DFT results

BEEF-vdW on rescaled rev-vdW-DF2 geometries gives a substitutional Sb atom in the top layer of Mo(100) (remark: the same calculation in rev-vdW-DF2 missed its lab check on pure metals) an E_subst for Sb replacing Mo, with μ(Sb) = E(SbH3, gas) − (3/2)E(H2, gas) and μ(Mo) = E(solid Mo) per atom of -3.36 eV and an energy of segregation from the corresponding site 4.6 Å deep to this site (negative if favorable) of -3.15 eV.